Calculated properties

Formula; Space group; Theory; Result
CrSe3; P2_1/m; r2SCAN+rVV10; "field gradient Vzz (Cr) -1.88 ×10²¹ V/m²; field gradient's asymmetry (Cr) 0.41; quadrupole coupling size (Cr) 6.81 MHz; highest NQR line (Cr) 3.50 MHz"
RhZrAs; F-43m; r2SCAN; "energy above hull 9 meV/atom; cohesive energy 5.82 eV/atom; density 7.98 g/cm³"
BaCuZn; P63/mmc; r2SCAN; "unscreened plasma energy of free electrons 4.86 eV; least unscreened plasma energy over polarisations 4.12 eV; lowest plasmon 7.36 eV; plasmonic quality −ε1/ε2 at 633 nm 1.2; sunlight absorbed by an opaque piece 32 %; daylight through a 10 nm film 43 %"
Fe4RuRh15; P4/mmm; r2SCAN; "states at the Fermi level per eV per atom of its element (Fe 3d) 0.44; states at the Fermi level per eV per atom of its element (Ru 4d) 1.32; states at the Fermi level per eV per atom of its element (Rh 4d) 0.81"